Calculations on Si: silicon with 1 As added and 3 Si removed, in charge state −1, structure 8591b3 with r²SCAN yield an energy relative to the starting structure of -1.14 eV. With r²SCAN, we obtain for HfO2: the (−111) surface of monoclinic HfO2 with 3 F, 1 O and 2 H added, structure 0c881d an energy relative to the starting structure of -1.34 eV.